We ran DD-PBE0 on HSE06 geometries on Be on B's site next to Be on B's site in h-BN (P63/mmc) (at the measured lattice, charge 0, spin 1, about C1 symmetry, nucleus: N with 2 B at 1.46 to 1.47 Å and 1 Be at 1.65 Å, 2.71 Å from the atom with the most spin) and found that its isotropic ¹⁴N hfcc is 10.5 MHz, its ¹⁴N anisotropic hyperfine constant b (A∥ = a + 2b) is 15.2 MHz, its C$_{Q}$(¹⁴N) is 4.60 MHz and its Voronoi spin population of the atom is 0.609 electrons.
When Al-site Co (Co$_\text{Al}$) in aluminum nitride (charge +1, spin 5/2, about C3v symmetry, nucleus: N with 1 Co at 1.90 Å and 3 Al at 1.92 Å, 1.9 Å from the atom with the most spin, mean of 4 alike) is calculated with DFT-HSE06, the isotropic ¹⁴N hfcc is 5.98 MHz, the ¹⁴N anisotropic hyperfine constant b (A∥ = a + 2b) is 1.96 MHz, the C$_{Q}$(¹⁴N) is 1.23 MHz, the asymmetry parameter η is 0.01, the Voronoi spin population of the atom is 0.373 electrons and the s-projected spin magnetization within the atom's PAW sphere is 0.015 electrons.